Calculated properties

r2SCAN+rVV10 predicts that BaSrMgSe3 in Pnma, no. 62 has a shortest Mg–Se bond length of 2.52 Å, a shortest Sr–Se bond length of 3.21 Å and a shortest Ba–Se bond length of 3.23 Å.

DFT-r2SCAN predicts that CuZrTiS4 in Imma has a shortest Cu–S bond length of 2.27 Å, a shortest Ti–S bond length of 2.48 Å and a shortest Zr–S bond length of 2.56 Å.